Crystal & Symmetry & System & Functional & Result & experiment \\
\hline
Al4GaP4As & R3m & - & r²SCAN & lattice parameter a 3.898 Å; c 47.75 Å; ρ 2.984 g cm⁻³; average nearest-neighbour interatomic distance 2.376 Å; minimum nearest-neighbour distance 2.368 Å & - \\
In2AlAsSb2 & P3m1 & Se substituting for Sb (next to 1 Al and 3 In), 1 in 8 & r²SCAN & lattice parameter a 4.417 Å; c 10.92 Å; doped-site bond distance d_avg, averaged over the 4 nearest neighbours 2.714 Å; ΔV/V (per-atom volumes) -0.606 % & - \\
Nb2Cs2I3Br3 & Amm2 & point defect Cl_I (5-fold site), 1 in 9 & DFT-LDA & lattice parameter a 5.723 Å; cell parameter along the b axis 7.930 Å; c 14.09 Å; doped-site bond distance d_avg, averaged over the 2 nearest neighbours 2.573 Å; ΔV/V (per-atom volumes) -1.288 % & - \\
Ga2TeSe & - & freestanding sheet & GGA-PBE & lattice parameter a 3.987 Å; cell parameter along the b axis 23.27 Å; average nearest-neighbour interatomic distance 2.526 Å; height difference Δz between the highest and lowest atoms 5.326 Å; average distance from Se to its 3 nearest neighbors 2.526 Å & - \\
VSnS4 (vanadium tin sulfide) & C2/m & - & PBE+D3(BJ) & lattice parameter a 12.49 Å; cell parameter along the b axis 3.448 Å; c 6.265 Å; ρ 4.225 g cm⁻³; average nearest-neighbour interatomic distance 2.407 Å; conventional-cell β 119.8 degrees & - \\
HfZrSe4 & P-3m1 & I substituting for Se (site 4 of 4), 1 in 24 & PBE+D3(BJ) & lattice parameter a 3.726 Å; c 24.48 Å; doped-site bond distance d_avg, averaged over the 3 nearest neighbours 2.975 Å; ΔV/V (per-atom volumes) 1.075 % & - \\
BaSrSi4 (barium strontium silicide) & P2/m & point defect As_Si (site 1 of 2), 1 in 16 & GGA-PBEsol & lattice parameter a 5.121 Å; cell parameter along the b axis 4.045 Å; c 6.940 Å; doped-site bond distance d_avg, averaged over the 3 nearest neighbours 2.507 Å; ΔV/V (per-atom volumes) 0.616 % & - \\
Al2TeSe & R3m & - & PBE+D3(BJ) & lattice parameter a 3.901 Å; c 24.93 Å; ρ 3.950 g cm⁻³; average nearest-neighbour interatomic distance 2.549 Å; mean interlayer spacing ⟨d⟩ 8.309 Å & - \\
LaGa2 intermetallic & P6/mmm & - & GGA-PBE & lattice parameter a 4.347 Å; c 4.454 Å; ρ 6.341 g cm⁻³; average nearest-neighbour interatomic distance 2.792 Å; minimum nearest-neighbour distance 2.510 Å & a = 4.32, c = 4.4 Å (AlB2 type) \\
WVS3Se & P3m1 & - & PBE+D3(BJ) & lattice parameter a 3.182 Å; c 11.98 Å & - \\
TiCoGe (titanium cobalt germanide) & P-62m & - & GGA-PBEsol & lattice parameter a 6.093 Å; c 3.726 Å; ρ 7.464 g cm⁻³; average nearest-neighbour interatomic distance 2.440 Å; average distance from Ge to its 9 nearest neighbors 2.498 Å & a = 6.222, c = 3.728 Å (Fe2P type) \\
C15 Cu2Mg & - & point defect Ni_Cu, 1 in 16 & GGA-PBE & lattice parameter a 7.036 Å; doped-site bond distance d_avg, averaged over the 6 nearest neighbours 2.479 Å; ΔV/V (per-atom volumes) -0.587 % & - \\
GaInAsSb & R3m & - & DFT-LDA & lattice parameter a 4.269 Å; c 21.16 Å & - \\
Y4As2S3 & P-6m2 & Cd substituting for Y (6-fold site), 1 in 12 & r²SCAN & lattice parameter a 8.290 Å; c 3.853 Å; doped-site bond distance d_avg, averaged over the 6 nearest neighbours 2.710 Å; ΔV/V (per-atom volumes) -0.402 % & - \\
In3As2Sb & Pm & point defect Si_In (site 3 of 6), 1 in 12 & GGA-PBE & lattice parameter a 7.736 Å; cell parameter along the b axis 4.472 Å; c 10.86 Å; doped-site bond distance d_avg, averaged over the 4 nearest neighbours 2.536 Å; ΔV/V (per-atom volumes) -1.594 % & - \\
CrB-type yttrium monosilicide & - & - & GGA-PBE & lattice parameter a 4.277 Å; cell parameter along the b axis 10.55 Å; c 3.838 Å; ρ 4.486 g cm⁻³; average nearest-neighbour interatomic distance 2.729 Å; minimum nearest-neighbour distance 2.506 Å & a = 4.25, c = 3.83 Å (on the paper's own axes), density 4.53 g/cm³ (X-ray) \\